{"formula": "amorphous SiO₂ with 1.4 × 10¹⁴ free OH groups/cm²", "case": "etch step (*O)3Si(OH) + HF(g) + H2O(g) → (*O)2SiF(OH) + *OH + H2O(g) (HF breaking the Si-O back bond, with H2O as the proton's relay), reaction site: Si, initial bonds to O: 1.62, 1.64, 1.64 and 1.66 Å, bond broken: 1.66 Å, cell area: 1.45 nm²", "xc": "r²SCAN+rVV10", "remark": "one patch of a glass that a learned potential made; one site of one small amorphous model; the surface is metastable, as it has a lower form", "highest occupied level of the slab relative to the vacuum level before reaction [eV]": -8.00, "E_LUMO (slab, before reaction, vs. vacuum) [eV]": -2.22, "top of the slab's occupied states relative to vacuum at the end of the step, with any evolved gas removed [eV]": -7.67, "E_LUMO of the reacted slab (E_vac = 0, any gas product removed) [eV]": -1.67}